| Crystal | Space group | Method | Volume [Å³ per atom] |
|---|---|---|---|
| monoclinic C6 Cr1 Mo2 Nb3 | C2/m, monoclinic | HSE06 | 10.8 |
| orthorhombic ordered InP<sub>0.5</sub>As<sub>0.5</sub> | Pmn2<sub>1</sub>, orthorhombic | MACE-MPA-0+D3(BJ) (machine-learned potential) | 27.3 |